Computed values

With r2SCAN+rVV10, we obtain for a surface Ti atom (bonded to 7 Si, and to N of the adsorbate; level with the adsorbate-free surface's top heavy atom) beside intact adsorbed aniline on pristine (001) facet of C54-type TiSi<sub>2</sub> (at a coverage of 0.64/nm²) (remark: the thin slab distorts; the surface is metastable, as it has a lower form; a bond of the surface opens) a shortest Ti-Si bond distance of 2.54 Å, a Ti-Si bond length (max) of 2.90 Å and a length of the Ti-N bond to the adsorbed species of 2.30 Å.